PBEsol ΔSCF on r2SCAN geometries predicts that N on O's site next to interstitial H in cubic Y2O3 in Ia-3 (charge 0, atom: Y with 5 O at 2.26 to 2.30 Å, 1 N at 2.31 Å and 1 H at 2.35 Å, 2.3 Å from the defect) (remark: such values missed their lab check, which had only other elements) has an Y 3d core-level shift relative to the same site in the perfect crystal of -0.26 eV and an Y 3d BE shift referenced to the mean over Y sites in the pristine host of -0.28 eV.